{"formula": "C4 Nb1 Ti7", "sg": "R3m", "case": "biaxially strained by -2.4% in the (10-10) plane", "xc": "GGA-PBE", "lattice constant c [Å]": 14.59, "density [g/cc]": 5.021, "average distance from each atom to its closest neighbor [Å]": 2.091, "minimum first-shell coordination distance d_min of Ti [Å]": 2.080, "longest center-to-vertex distance in the Ti coordination polyhedron [Å]": 2.123, "lattice strain perpendicular to the (10-10) planes [%]": 1.967}
{"formula": "Ge1 O6 Ti1 Zn2", "sg": "R3", "xc": "GGA-PBEsol", "hole effective mass (harmonic mean over directions) [m_0]": 3.087}
{"formula": "Li2 O6 Sb1 Ta1", "sg": "R-3", "xc": "r²SCAN", "electron effective mass m* [m_0]": 0.62}
{"formula": "Al1 Ga3 O6", "sg": "Cm", "case": "uniaxially strained by +0.8% along [010]", "xc": "GGA-PBE", "atomic volume [Å³/atom]": 11}